Simulation summary

Crystal & Method & Result \\
\hline
Im-3m Na(110) on P213 PtAl(110) & r²SCAN+rVV10 & W$_{sep}$ 1.54 J/m2; minimum atom–atom distance between film and substrate 2.81 Å; contact potential difference Φ(Na) − Φ(PtAl) -1.84 eV \\
Pm-3m RbAu(110) on P-421m BaSe3(100) & r²SCAN+rVV10 & W$_{sep}$ 1.03 J/m2; minimum atom–atom distance between film and substrate 2.44 Å; interfacial dipole -2.72 eV \\